Simulation summary

With r2SCAN+rVV10, we obtain for the (11-1) surface of C16H14CaN2O4 (C2/c) (ending in O (out of COH2) over H, half a plane of H, CH2 (out of COH2) and C3OH) an E_surf of 0.19 J/m².

Calculations on a (010)-oriented surface of Ca-Mg-Rh compound Ca4MgRh (C2/c, no. 15) (terminated by 2 Ca over Mg) with DFT (r2SCAN) yield an E_surf of 0.45 J/m².

With DFT (r2SCAN), we obtain for a (11-20)-oriented surface of lanthanum nickel aluminum sulfide (La3NiAlS7) (P63, no. 173) (terminated by La over La) an E_surf of 0.80 J/m².

With DFT (r2SCAN), we obtain for the (10-12) surface of CaZrTeO6 (P-31c) (ending in O over O, O and O) an E_surf of 0.98 J/m².